Computed values

Q: What does r2SCAN give for monoclinic Ge<sub>2</sub>BiSbTe<sub>5</sub> (Cm, monoclinic) (remark: doubtful: it includes the strain energy of another functional's geometry)?
A: The E<sub>mix</sub> (ref. Ge<sub>2</sub>Bi<sub>2</sub>Te<sub>5</sub> and Ge<sub>2</sub>Sb<sub>2</sub>Te<sub>5</sub>, both Cm) is 1.827 meV per atom.